Computed values

Task: estimate the r2SCAN+D3(BJ)-ATM result for ThOI$_{2}$ (space group R3m, No. 160).
Answer: enthalpy of formation -2.68 eV atom⁻¹
Experiment gives ThOI2 (phase not stated) a formation enthalpy of -1000.8 kJ/mol (298.15 K).

Q: What does HSE06 give for monoclinic Ca8As4BrClI2 (space group P2/m)?
A: The enthalpy of formation is -1.66 eV atom⁻¹.